DFT results

Q: What does HISS give for an As dangling bond (backed by one Al, one Ga and one In) near the interface of Al₂O₃ on As-terminated In₀.₅Ga₀.₅As(001) (1.0 Å into the In0.5Ga0.5As from interface 2, the lower As-terminated (001) face of In0.5Ga0.5As against Al2O3, total charge 0, reaction: As-H + H2O → As-OH + H2) (remark: one path at one site in one model; an end point may not be fully relaxed; more than one step, with one saddle converged; the path dips below its start; not checked against measurements)?
A: The forward reaction barrier is 1.28 eV.

Task: estimate the r²SCAN result for a Si dangling bond (backed by three Si, a centre of the Pb family) near the interface of SiO2 on Si(001) (model 2) (1.1 Å into the Si from interface 1, total charge 0, reaction: Si• + H2 → Si-H + H) (remark: one path at one site in one model; the released atom ends up bonded, not free; the same calculation in HSE06 missed its lab check).
Answer: forward reaction barrier 0.83 eV

Q: What does HSE give for V_O near the a-HfO₂/a-InGaZnO₄ interface (1.1 Å into the amorphous HfO2 from interface 1, total charge +1, reaction: H in the O vacancy → the vacancy + H on a nearby anion) (remark: one path at one site in one model; an end point may not be fully relaxed; may include a change elsewhere in the stack; not checked against measurements)?
A: The forward reaction barrier is 2.67 eV.

Task: estimate the r²SCAN result for a regular Al-O bond near the interface of Al2O3 on GaN(0001) (1.6 Å into the amorphous Al2O3 from interface 1, the Ga face, (0001), of GaN against Al2O3, total charge 0, reaction: among the atoms of Al-O + HF, a step that breaks O-Al, Al-O and O-Al and forms Ga-O, O-Al, O-Al, O-Al, Al-O and Al-F) (remark: one path at one site in one model; a more direct path may be much lower; not checked against measurements).
Answer: forward reaction barrier 0.97 eV and Ea,rev 1.18 eV

Task: estimate the RPBE result for an undercoordinated Ge atom (three bonds to Si, one dangling bond) near the boundary between SiO₂ and the (001) surface of relaxed Si₀.₇₅Ge₀.₂₅ (0.5 Å into the Si0.75Ge0.25 from interface 2, total charge 0, reaction: Ge• + H2 → Ge-H + H) (remark: one path at one site in one model; a doubtful saddle; no saddle lies above both ends; the same calculation in HSE06 missed its lab check).
Answer: forward reaction barrier 1.62 eV

Task: estimate the LC-ωPBE result for a Si DB backed by three C atoms near the interface of SiO₂ with the polar faces of 4H-SiC, interface model 2 (0.7 Å into the 4H-SiC from interface 1, the Si face, (0001), of 4H-SiC against SiO2, total charge 0, reaction: Si• + H2 → Si-H + H) (remark: one path at one site in one model; the same calculation in HSE06 missed its lab check).
Answer: forward reaction barrier 0.56 eV, Ea,rev 0.11 eV and total-energy change from initial to final state 0.45 eV

Q: What does HSE give for a regular Hf-O bond near the interface of HfO2/nitrided SiO2 on Si(001) (1.1 Å into the amorphous SiO2 from interface 2, the first interface of SiO2 with HfO2, total charge 0, reaction: Hf-O + H2 → Hf-H + H-O) (remark: one path at one site in one model; the bonds that change differ from those named; an end point may not be fully relaxed; not checked against measurements)?
A: The forward reaction barrier is 2.34 eV, the Ea,rev is 0.77 eV and the total-energy change from initial to final state is 1.57 eV.

Task: estimate the HISS result for an O vacancy close to the interface of a HfO₂/SiO₂ gate stack on Si₀.₇₅Ge₀.₂₅(001) biaxially strained to match Si (0.3 Å into the Si0.75Ge0.25 from interface 1, the upper (001) face of Si0.75Ge0.25 against SiO2, total charge 0, reaction: Si-Si + NH3 → Si-NH2 + H-Si) (remark: one path at one site in one model; not checked against measurements).
Answer: forward reaction barrier 4.03 eV, Ea,rev 1.55 eV and total-energy change from initial to final state 2.48 eV

Task: estimate the r²SCAN result for V_O near the a-Al₂O₃/a-InGaZn₄O₇ interface (6.4 Å into the amorphous InGaZn4O7 from interface 1, total charge 0, reaction: the O vacancy + H2 → 2 H on its cations) (remark: one path at one site in one model; not checked against measurements).
Answer: forward reaction barrier 0.93 eV, Ea,rev 1.21 eV and total-energy change from initial to final state -0.28 eV

Task: estimate the LC-ωPBE result for an O vacancy near the interface of orthorhombic Hf0.5Zr0.5O2(100) on amorphous SiO2 (5.0 Å into the amorphous SiO2 from interface 1, total charge 0, reaction: Si-Si + a free H atom → Si• + H-Si, or a bridge of H) (remark: one path at one site in one model; may include a change elsewhere in the stack; not checked against measurements).
Answer: forward reaction barrier 0.05 eV, Ea,rev 1.41 eV and total-energy change from initial to final state -1.35 eV

Task: estimate the r2SCAN+rVV10 result for an N DB with two Si back bonds near the Si₃N₄/(001) Si interface (4.1 Å into the amorphous Si3N4 from interface 2, total charge 0, reaction: N• + H2 → N-H + H) (remark: one path at one site in one model; the start was held apart, and is no minimum; the H2 is bound to the site; the released atom ends up bonded, not free; a doubtful saddle; no saddle lies above both ends; a carrier stays in the bands, so the reacting atoms have another charge; not checked against measurements).
Answer: forward reaction barrier 0.00 eV

Q: What does HISS give for V_O near the a-SiO₂/a-InGaZnO₄ interface (1.2 Å into the amorphous InGaZnO4 from interface 2, total charge +2, reaction: H in the O vacancy + H on a nearby anion → the vacancy + H2) (remark: one path at one site in one model; the bonds that change differ from those named; an end point may not be fully relaxed; may include a change elsewhere in the stack; more than one step, with one saddle converged; the reactants have a lower arrangement; not checked against measurements)?
A: The forward reaction barrier is 0.92 eV.